First-principles data

r2SCAN gives La2SbF2Cl (space group P4mm) a cell volume per atom of 22.2 Å³/atom.